Simulation summary

transition state for conversion of MoO₂(OH)Br and H₂O into MoO₂(OH)₂ and HBr by homogeneous vapor-phase protonolysis, singlet reaction channel | ωB97X-D3(BJ) | length of the breaking Mo–Br bond: 3.03 Å | bond order (Mayer) of the Mo–Br bond undergoing cleavage: 0.37 | length of the breaking H–O bond: 1.29 Å | bond order (Mayer) of the H–O bond undergoing cleavage: 0.31 | r_Mo–O (forming bond): 1.99 Å | BO_Mayer(Mo–O) of the forming bond: 0.64